Calculated properties

| formula | symmetry | theory | remark | mixing enthalpy with respect to Pm GaAl3N3As and Pm GaAl3N3P [meV atom⁻¹] |
|---|---|---|---|---|
| Al6Ga2N6AsP | Cm | hybrid DFT (HSE06) | doubtful: it includes the strain energy of another functional's geometry | 1.259 |